Computed values

When a Zn atom (bonded to 4 O; 3.08 Å from the defect) at interstitial H (charge -1; as H on metal; nearest metals Zn at 1.8 Å, In at 1.9 Å, Zn at 3.0 Å, Zn at 3.1 Å and In at 3.2 Å) in amorphous In-Ga-Zn oxide (In:Ga:Zn = 4:2:3) is calculated with r2SCAN (remark: not checked against measurements; a learned potential made the glass; usually not the lowest form at this charge; without the cell's charged background, about 0.2 eV higher per unit of positive charge; with the core hole its sign may differ), the Zn 1s XPS binding energy shift (initial-state approximation) referenced to the mean of all Zn sites in the defect-free film is -0.32 eV and the initial-state Zn 1s core-level binding energy shift relative to the same atom in the defect-free structure is -0.14 eV.
We ran rev-vdW-DF2 on H2 adsorbed on Ru(0001) precovered with 1.3 (EtCp) per nm² (1.59 nm² cell) (remark: this method missed its lab check on clean surfaces; an adsorbed state may be short-lived) and found that its energy of adsorption (negative = exothermic) is -0.49 eV.
We ran HISS on extra O atom at an interstitial site near the amorphous HfO₂/amorphous InGaZn₄O₇ interface (3.3 Å into the amorphous InGaZn4O7 from interface 1, bonded to 1 O + 2 Zn at charge 0, bonded to 1 Hf + 3 Zn at charge -2, Fermi level at the VBM of amorphous InGaZn4O7, against O2 molecules) (remark: one site in one model; not checked against measurements) and found that its ΔEf, charge state 0 is 0.86 eV.
We ran LDA on wurtzite AlN with Be on 4.17% of the cation sites and Si on 4.17% of the cation sites (stress-free, one quasi-random Al44Be2Si2N48 cell) and found that its static dielectric constant in the c-plane, strain-clamped is 8.23 and its ε33^S (static) is 9.72.
We ran r²SCAN+rVV10 on the reaction C3H8(g) → CH(CH3)2* + H* (dissociative adsorption; CH(CH3)2 goes to the Ga rest atom and H to the Ga adatom) at an adatom and the nearest rest atom (bare Ga and bare Ga) on clean GaN(0001)-(2×2) with Ga adatoms (1.05 nm² cell) and found that its ΔZPE‡ (transition state minus adsorbed state) is -0.19 eV, its ZPE(TS) − ZPE(separated reactants) is -0.19 eV, its zero-point correction to E_ads before reaction is 0.01 eV and its zero-point energy correction to the reaction energy from the separated reactants to the product is -0.09 eV.
We ran r2SCAN on an O atom (bonded to 2 In, 1 Ga and 1 Zn; 3.71 Å from the defect) at interstitial H (charge +1; as a hydroxyl; nearest metals Ga at 2.5 Å, In at 2.7 Å, In at 3.0 Å, In at 3.3 Å and Zn at 3.5 Å) in amorphous In-Ga-Zn oxide (In:Ga:Zn = 2:1:1) (remark: not checked against measurements; a learned potential made the glass; without the cell's charged background, about 0.2 eV higher per unit of positive charge; with the core hole its sign may differ) and found that its O 1s XPS binding energy shift (initial-state approximation) referenced to the mean of all O sites in the defect-free film is 0.31 eV and its initial-state O 1s core-level binding energy shift relative to the same atom in the defect-free structure is 0.11 eV.
We ran PBE0-D3(BJ) on gaseous MoF2Cl3 and found that its coordination bond length Mo-F, central atom to ligand is 1.803 Å, its shortest Mo–Cl bond distance between the central atom and a ligand is 2.216 Å, its upper end of the range of central Mo to ligand Cl distances is 2.288 Å, its IAO atomic charge at the Mo centre is 1.62 e and its net Bader charge on the Mo center is 2.44 e.
When an In atom (neighbours O at 2.09, 2.13, 2.15, 2.20 and 2.22 Å; nearest metal Zn at 2.95 Å; 4.9 Å from the defect) at an O vacancy (charge +1; the missing O was bonded to 2 In and 2 Zn; nearest metals In at 2.0 Å, Zn at 2.1 Å, In at 2.2 Å, Zn at 2.9 Å and Zn at 3.5 Å) in non-crystalline In-Zn oxide of metal composition In:Zn = 1:2 is calculated with r2SCAN (remark: a learned potential made the glass; it may ionize in a larger cell; this form is never the stable one in HSE06), the l = 0 component of the spin population in the atom's PAW augmentation sphere is 0.004 electrons, the p-orbital spin population in the atom's PAW sphere is 0.001 electrons and the local d spin magnetization in the PAW sphere is 0.000 electrons.
We ran PBEsol on HSE06 geometries on the V_As–V_Ga center in GaAs (charge +1, spin 1/2, about Cs symmetry, nucleus: As with 3 Ga at 2.45 Å, with the most spin) (remark: sensitive to the k-mesh; the isotropic part lacks core polarization; in a test radical the isotropic part was over 25% off the all-electron value) and found that its A_iso(⁷⁵As) is 267 MHz and its axial hyperfine interaction parameter b for ⁷⁵As (where A∥ = a + 2b) is 98.1 MHz.
When the gas-phase reaction Zr(NHMe)(NMe2)3 → Zr(NMe2)3 + NHMe is calculated with a collision-limit estimate on CCSD(T)//PBE0-D3(BJ) (remark: not checked against measurements), the log10 of an upper bound on the high-pressure rate constant in s⁻¹ at 200 °C is -24.1, the log10 of an upper bound on the high-pressure rate constant in s⁻¹ at 300 °C is -16.7 and the log10 of an upper bound on the high-pressure rate constant in s⁻¹ at 400 °C is -11.4.
We ran PBEsol (partly with r²SCAN force constants) + T-matrix and Boltzmann transport on a Cr_Mg center in MgO (charge +1, 3 unpaired electrons, no free-carrier scattering) (remark: the same calculation in r2SCAN missed its lab check on dopants that give free carriers; the defect's scattering is probably a little low; leaves out scattering by the defect's spin or reorientation) and found that its lattice thermal conductivity (LTC) with 1 × 10^17 defects/cm^3 at room temperature is 54.2 W/m-K, its κL at room temperature with 1 × 10¹⁸ defects/cm³ is 54.2 W/m-K, its lattice heat conductivity for 1 × 10¹⁹ defects per cubic centimeter at room temperature is 53.5 W/m-K, its κL at room temperature with 1 × 10²⁰ defects/cm³ is 48.6 W/m-K and its lattice thermal conductivity κL (300 K, 1e21 defects/cm³) is 31.4 W/m-K.
We ran r²SCAN with HSE06 band edges on a Te_As center in CuAu-ordered GaAlAs₂ (an ordered alloy, in the growth that favours it most, with chemical potentials relative to the elements of -0.34 eV for Te and -0.36 eV for As) (remark: not checked against measurements) and found that its ΔEf(q = +1) with the Fermi energy at the VBM is -0.43 eV, its ΔEf(q = -1) with the Fermi energy at the VBM is 3.39 eV and its defect formation energy at mid-gap is 0.49 eV.
When a C atom (bonded to H, 2 C and Zr; one of 5 alike) of intact adsorbed ZrCp(NMe2)3 on bare (111)-oriented iridium surface (coverage 0.98 per nm²) is calculated with r²SCAN ΔSCF on r²SCAN+rVV10 geometries (remark: not checked against measurements; at best metastable, as a reacted form is lower), the initial-state part of the C 1s shift (relative to C bonded to H, 2 C and Zr in gaseous ZrCp(NMe2)3, after adding the adsorbate-free surface's work function) is 2.26 eV.
When gaseous TaHF2 (name: difluorohydridotantalum) is calculated with ωB97M-V//ωB97X-D3(BJ) (remark: a ground state's spin is unsure), the tantalum 5d content of the orbital vacated by vertical electron removal is 94 % and the r_rms of the orbital vacated on vertical ionisation is 1.3 Å.
When La2CuGe6 (Amm2) (r2SCAN structure, axes b < a < c) is calculated with r²SCAN + SOC, the ρλ along the a axis at constant λ is 22.5 ×10⁻¹⁶ Ω m², the ρλ along the b axis at constant λ is 19.2 ×10⁻¹⁶ Ω m², the c-axis ρ₀λ figure of merit in the constant-mean-free-path approximation is 49.9 ×10⁻¹⁶ Ω m² and the ρλ product (constant mean free path, from the direction-averaged conductivity) is 25.7 ×10⁻¹⁶ Ω m².
When the reaction [C2H3O2]* + Ru(tmm)(CO)3 → [C2H3O2]Ru(tmm)(CO)2* + CO (Ru(tmm)(CO)3 = tricarbonyl(trimethylenemethane)ruthenium) at a full inhibitor layer of acetic acid (bound by AcOH + OH* → C2H3O2* + H2O; 3.4 per nm²), less one molecule per cell, on native oxide of tungsten, modeled as amorphous WO₃ with 4.1 OH per nm² (1.46 nm² cell, gas at 10 Pa) is calculated with transition-state theory on r²SCAN+rVV10 (remark: not checked against measurements; an unconfirmed saddle; one patch of a glass that a learned potential made; with estimated vibrations), the log10 of the frequency factor for reaction of the adsorbed molecule in s⁻¹ at 250 °C is 13.0 and the log10 k_fwd (k_fwd in s⁻¹, adsorbed reactant) at 250 °C is -6.2.